Computed values

Calculations on Cs$_2$CrCl$_4$ (I4/mmm) with DFT (r2SCAN) yield a Curie temperature of 233 K, a mean field temperature of 525 K, a Curie Weiss temperature of 525 K, a magnon bandwidth of 132 meV, a spin wave stiffness of 83 meV Å² and an exchange stiffness of 0.62 pJ/m. As measured, it has a Curie temperature of 58 K (K2NiF4 type, approximate). Calculations on Nb$_6$PtSn (Pm$\bar{3}$) with DFT (r2SCAN) yield a Curie temperature of 34 K, a Curie Weiss temperature of 34 K, a spin wave stiffness of 291 meV Å² and an exchange stiffness of 1.0 pJ/m. Calculations on Eu3Co2H12 (P-3m1) with r2SCAN+U yield a Curie temperature of 23 K, a mean field temperature of 33 K, a Curie Weiss temperature of 32 K, a magnon bandwidth of 4.5 meV, a spin wave stiffness of 6.2 meV Å² and an exchange stiffness of 0.31 pJ/m. Calculations on RbEuPS$_4$ (P2$_1$/m) with r2SCAN+U yield a Curie temperature of 1.1 K, a mean field temperature of 3.1 K, a Curie Weiss temperature of 3.1 K, a magnon bandwidth of 0.47 meV, a spin wave stiffness of 0.28 meV Å² and an exchange stiffness of 0.00 pJ/m. With DFT (r2SCAN), we obtain for SrNiRuAs2 (I-4m2) a Curie temperature of 64 K, a mean field temperature of 92 K and a Curie Weiss temperature of 92 K. Calculations on Eu2FeH6 (Fm-3m) with r2SCAN+U yield a Curie temperature of 59 K, a mean field temperature of 73 K, a Curie Weiss temperature of 73 K, a magnon bandwidth of 8.5 meV and a spin wave stiffness of 16 meV Å².